formula, system, theory, remark, apparent activation energy relative to the separated reactants [eV], energy barrier with respect to the adsorbed state [eV], "inhibitor-induced shift in transition-state energy (inhibited minus uninhibited surface, each at its best site) [eV]"
a-HfO2 with a surface OH coverage of 6.7 per nm², "reaction O-H* + Hf(NMe2)4 → O-Hf(NMe2)3* + HNMe2 (Hf(NMe2)4 = tetrakis(dimethylamido)hafnium) at a full inhibitor layer of butanoic acid (bound by nPrCOOH + OH* → C4H7O2* + H2O; 5.0 per nm²), 1.19 nm² periodic slab model", r2SCAN+rVV10, "not checked against measurements; from a constrained structure, not a true saddle; one patch of a glass that a learned potential made", 4.87, 5.57, 6.93